Computed values

Calculations on the (010) face of MnP-type palladium monogermanide (7.1 Å thick layer) with r²SCAN+rVV10 (remark: doubtful: it includes the strain energy of another functional's geometry) yield a surface energy γ of 1.5 J m⁻².
Calculations on the (001) face of tantalum(V) nitride (Ta3N5) [Cmcm, No. 63] (10.2 Å thick layer) with DFT-LDA (remark: doubtful: it includes the strain energy of another functional's geometry) yield a surface energy γ of 2.2 J m⁻².
With DFT (PBE), we obtain for the (100) face of ordered Hf0.5Ti0.5Si [Pmn2_1, No. 31] (5.6 Å thick layer) a surface energy γ of 1.9 J m⁻².
Calculations on the (001) surface of Co2Pd [Immm] (4.0 Å film) with PET-OMat-S (machine-learned potential) yield a surface energy γ of 2.5 J m⁻².